DFT results

| Formula | Symmetry | System | Method | Remark | Surface energy σ [J/m²] | experiment |
|---|---|---|---|---|---|---|
| AlGaS3 | C2/m | (001) slab, t_film = 6.9 Å | PBE | - | 0.54 | - |
| Ag (silver) | - | (001) slab, t_film = 8.1 Å | PBE | doubtful: it includes the strain energy of another functional's geometry | 0.93 | Ag (Fm-3m): mean surface energy 1.14 J/m² (crystal-vapor) |
| Ga2AlNP2 | P3m1 | (11-20) surface, 3.6 Å film | PBEsol | - | 0.48 | - |
| Mo (molybdenum) | - | (110) slab, t_film = 17.6 Å | PBE | doubtful: it includes the strain energy of another functional's geometry | 2.89 | Mo (Im-3m): mean surface energy 1.96 J/m² (at melting point) |
| cubic SbNa3 | Fm-3m | (110) slab, t_film = 5.3 Å | AM05 | doubtful: it includes the strain energy of another functional's geometry | 0.36 | - |
| In5N2P3 | R3m | (11-20) slab, t_film = 5.8 Å | PBEsol | - | 0.67 | - |
| TiCrN2 | P4/mmm | (110) surface, 6.2 Å film | PBEsol | - | 1.39 | - |
| CdSnO3 | C2/m | (100) surface, 17.4 Å film | r2SCAN | doubtful: it includes the strain energy of another functional's geometry | 0.93 | - |
| CoCuSn2 | P-3m1 | (10-10) surface, 6.9 Å film | PET-OMat-S (machine-learned potential) | - | 0.93 | - |
| WGe2 (tungsten digermanide) | I4/mmm | (100) slab, t_film = 8.3 Å | rVV10 | doubtful: it includes the strain energy of another functional's geometry | 1.90 | - |
| r-Al2Ti | - | (001) slab, t_film = 6.0 Å | r2SCAN | doubtful: it includes the strain energy of another functional's geometry | 1.72 | - |
| K2PtCl6-type WRb2Cl6 | - | (111) slab, t_film = 22.7 Å | r²SCAN+rVV10 | doubtful: it includes the strain energy of another functional's geometry | 0.19 | - |
| ordered Hf0.6Zr0.4N | Immm | (010) slab, t_film = 4.5 Å | r2SCAN | - | 1.63 | - |
| C40 vanadium disilicide | P6_422 | (0001) slab, t_film = 12.6 Å | LDA | doubtful: it includes the strain energy of another functional's geometry | 2.51 | - |
| monoclinic ZrO2 | P21/c | (010) surface, 10.4 Å film | LDA | doubtful: it includes the strain energy of another functional's geometry | 2.72 | ZrO2 (monoclinic, P21/c): mean surface energy 1.9 J/m² (surface enthalpy, derived from calorimetric data) |
| orthorhombic platinum silicide | - | (001) slab, t_film = 8.9 Å | LDA | doubtful: it includes the strain energy of another functional's geometry | 1.98 | - |
| SnSiO4 | P-421m | (100) surface, 8.9 Å film | MACE-MPA-0+D3(BJ) (machine-learned potential) | - | 1.27 | - |
| ordered Ga0.2Al0.8P | R3m | (11-20) slab, t_film = 3.9 Å | SCAN | doubtful: it includes the strain energy of another functional's geometry | 0.82 | - |
| LiAlBr4 | Cmmm | (100) surface, 12.6 Å film | PBEsol | - | 0.47 | - |
| ordered W0.5Mo0.5Si2 | C2/m | (100) slab, t_film = 15.6 Å | PET-OMAD-S (machine-learned potential) | - | 2.43 | - |
| VTa2Si6 | C222 | (001) slab, t_film = 13.0 Å | PET-MAD-S 1.6 (machine-learned potential) | - | 2.37 | - |
| TiWN2 | P-3m1 | (10-10) slab, t_film = 7.3 Å | PBEsol | - | 2.42 | - |
| V2LiNaO6 | C2/c | (001) slab, t_film = 10.7 Å | PBEsol | - | 0.37 | - |
| AuCu3-type ScIn3 | Pm-3m | (111) surface, 12.9 Å film | PW91 | doubtful: it includes the strain energy of another functional's geometry | 0.52 | - |